First-principles data

r²SCAN gives interstitial O at the Σ3 (111)[1-10] symmetric tilt grain boundary in fluorite NiSi2 (one solute atom per 0.88 nm²) (remark: not checked against measurements) a segregation energy of the most favorable segregation site, with respect to an interstitial site in bulk NiSi2 (negative for binding) of -1.72 eV.